{"compound": "Ni₅PtCo (112̄0)", "space_group": "R3m", "system": "thickness t = 3.8 Å", "method": "DFT (r2SCAN)", "remark": "doubtful: it includes the strain energy of another functional's geometry", "surface energy [J/m2]": 2.2}
{"compound": "CuAsO4", "space_group": "I41md", "system": "(110) surface, 4.5 Å film", "method": "optB88-vdW", "ionization potential [eV]": 8.1}
{"compound": "Rb2PdI6", "space_group": "I4/m", "system": "(101) surface, 6.3 Å film", "method": "hybrid DFT (HSE06)", "theoretical smallest direct gap [eV]": 1.328}
{"compound": "Co2AlSi2", "space_group": "P-3m1", "system": "Fe substituting for Co, 1 in 18", "method": "DFT (r2SCAN)", "density of states within about 0.4 eV of the Fermi level [states/eV per atom]": 0.366}
{"compound": "IrNi5", "space_group": "Cm", "method": "DFT (PBEsol)", "lattice constant a [Å]": 9.213, "lattice constant b [Å]": 2.546, "lattice constant c [Å]": 5.926, "density [g/cm³]": 12.04, "mean distance to the nearest neighbour [Å]": 2.468, "β of the conventional cell [°]": 105.5}
{"compound": "PtAu3", "space_group": "C2/m", "system": "neutral Pt vacancy, 32-atom cell, Pt-rich", "method": "DFT (r2SCAN)", "formation energy [eV]": 0.5}
{"compound": "quadruple perovskite Cu₃Cr₄LaO₁₂", "system": "N_{O} defect, substituted fraction x = 1/24", "method": "DFT (r2SCAN)", "remark": "doubtful", "substitution energy [eV]": 3.5}
{"compound": "Sc2NbSi2", "space_group": "P4/mbm", "system": "W substituting for Sc, 1 in 12", "method": "r2SCAN+SOC", "remark": "doubtful: it includes the strain energy of another functional's geometry", "substitution energy [eV]": 1.1}
{"compound": "fcc Ni", "system": "Rh_{Ni} defect, substituted fraction x = 1/27", "method": "DFT (PBEsol)", "remark": "doubtful", "net spin moment of the cell [μB]": 17.4}
{"compound": "Ni₄Sr₃Sb₄", "space_group": "I4̄2m", "system": "Ni_{Sb}[0] defect, 33-atom host supercell, chemical potentials taken from the elemental phases", "method": "DFT (PBEsol)", "formation energy [eV]": 2.0}
{"compound": "Y2ScAlO6", "space_group": "C2/m", "method": "hybrid DFT (HSE06)", "theoretical widest gap near the Fermi level [eV]": 5.891, "theoretical gap between filled and empty levels [eV]": 5.891}
{"compound": "HNiOCl (112̄0)", "space_group": "P6₃mc", "system": "thickness t = 6.6 Å", "method": "r2SCAN+rVV10", "magnetic moment [μB/atom]": 0.5}
{"compound": "ordered TiTa₀.₂₅Nb₀.₇₅C₂", "space_group": "C2/m", "system": "V_{Ti}[0] defect (site 1 of 2), 48 atoms/cell", "method": "DFT (r2SCAN)", "mean outward shift of the defect site's first shell of neighbours [Å]": 0.072, "largest shift of a host atom [Å]": 0.100}
{"compound": "GaRu₂Sc₃", "space_group": "P4/mmm", "method": "DFT (PBEsol)", "density of states within about 0.2 eV of the Fermi level [states/eV per atom]": 0.498, "shear modulus (Hill average) [GPa]": 61.17, "Young's modulus (Hill average) [GPa]": 157.8, "elastic constant C11 [GPa]": 227.7, "elastic constant C12 [GPa]": 79.87, "elastic constant C13 [GPa]": 88.06}
{"compound": "Al₄CuPt₃Ca₂", "space_group": "C222", "system": "Ni_{Al} defect (site 1 of 3), substituted fraction x = 1/12", "method": "hybrid DFT (HSE06)", "density of states within about 0.4 eV of the Fermi level [states/eV per atom]": 0.367}
{"compound": "CdSiP₂ chalcopyrite (110)", "system": "thickness t = 10.0 Å", "experiment": "bulk CdSiP2 (chalcopyrite, I-42d): smallest direct gap = 2.75 eV (300 K, A, B, C transitions unresolved, electroreflectance)", "method": "DFT (PBEsol)", "theoretical smallest direct gap [eV]": 1.058}
{"compound": "Ir₃NbSi₂", "space_group": "P4/mmm", "method": "DFT (PBEsol)", "volume [Å³/atom]": 14}
{"compound": "ordered Hf₁.₅Ti₀.₅Ni₂GaBi", "space_group": "C2", "method": "DFT (PBEsol)", "formation energy [eV/atom]": -0.5}
{"compound": "SnMnSr", "space_group": "P4/nmm", "system": "Snᵢ[0] defect, 24-atom host supercell, chemical potentials taken from the elemental phases", "method": "DFT (r2SCAN)", "formation energy [eV]": 2.2}
{"compound": "Sn₈Ni₇", "space_group": "P2/m", "system": "Ni_{Sn}[0] defect (next to 7 Ni), 30-atom supercell, Ni-rich conditions", "method": "SevenNet-l3i5 (machine-learned potential)", "formation energy [eV]": 0.7}
{"compound": "ordered WReS₀.₅Se₃.₅", "space_group": "P1", "system": "W_{Se}[0] defect (site 3 of 7), 24-atom host supercell, chemical potentials taken from the elemental phases", "method": "DFT (LDA)", "remark": "doubtful: it includes the strain energy of another functional's geometry", "formation energy [eV]": 4.6}
{"compound": "β-AlAgO₂", "system": "Na_{Ag} defect, substituted fraction x = 1/8", "method": "SevenNet-0 (machine-learned potential)", "substitution energy [eV]": -2.8}
{"compound": "CuPt₂Y", "space_group": "P4/mmm", "system": "Hᵢ[0] defect, 32-atom host supercell, chemical potentials taken from the elemental phases", "method": "DFT (PBEsol)", "remark": "doubtful", "formation energy [eV]": 0.5}
{"compound": "hexagonal WSi2", "space_group": "P6222", "system": "V substituting for Si, 1 in 18", "method": "optB86b-vdW", "remark": "doubtful: the moment doesn't fit the electron count, so bands are partly filled on this k-mesh", "theoretical gap between filled and empty levels [eV]": 0.000}
{"compound": "Mn2CoPd3Ni9", "space_group": "Cm", "method": "DFT (PBEsol)", "mean distance from Co to its 12 nearest neighbours [Å]": 2.507, "mean distance from Mn to its 12 nearest neighbours [Å]": 2.513}
{"compound": "CuIrRu8Ni6", "space_group": "C2/m", "method": "HSE12", "theoretical band gap [eV]": 0.0}
{"compound": "InGaSe3", "space_group": "C2/m", "system": "neutral Ga-on-In antisite, 30-atom cell", "method": "r2SCAN+D3(BJ)", "mean outward shift of the defect site's first shell of neighbours [Å]": -0.127, "largest shift of a host atom [Å]": 0.184}
{"compound": "PbGe2Br6", "space_group": "R-3m", "system": "neutral Ge interstitial, 36-atom cell", "method": "hybrid DFT (HSE06)", "theoretical widest gap near the Fermi level [eV]": 1.289, "theoretical gap between filled and empty levels [eV]": 1.145}
{"compound": "ordered W₀.₅Mo₁.₅C", "space_group": "P2", "system": "V_{C}[0] defect (site 4 of 4), 24 atoms/cell", "method": "hybrid DFT (HSE06)", "density of states within about 0.4 eV of the Fermi level [states/eV per atom]": 0.439}
{"compound": "Al₂Sr₃O₆", "space_group": "I4/mmm", "method": "MACE-MPA-0 (machine-learned potential)", "elastic constant C44 [GPa]": 69.64, "Poisson's ratio (Hill average)": 0.255, "longitudinal speed of sound in a polycrystal [km/s]": 6.735, "transverse speed of sound in a polycrystal [km/s]": 3.861, "elastic Debye temperature [K]": 539.7}
{"compound": "Cu₅Co₄", "space_group": "I4/mmm", "method": "DFT (r2SCAN)", "density of states within about 0.4 eV of the Fermi level [states/eV per atom]": 0.711, "spin polarisation near the Fermi level [%]": -62.35, "largest spin moment on one atom [μB]": 1.911}
{"compound": "Ta2SnO6", "space_group": "C2/c", "method": "DD-r2SCANH", "theoretical widest gap near the Fermi level [eV]": 3.459, "theoretical gap between filled and empty levels [eV]": 3.459}